Calculated properties

formula, case, method, CBM depth below vacuum [eV]
Pt3TeS2Se3, "sheet, -1% biaxial strain in its plane", LDA, 4.5
B2PN, "two-dimensional (2D) nanosheet, uniaxially strained by +0.8% along a shortest lattice vector", PBEsol, 3.3
In2SeS, "two-dimensional (2D) nanosheet, +2% in-plane uniaxial strain perpendicular to the shortest lattice vector", LDA, 4.8
Sb4Se3Te3, "two-dimensional (2D) nanosheet, uniaxially strained by +1.5% along a shortest lattice vector", PBEsol, 4.8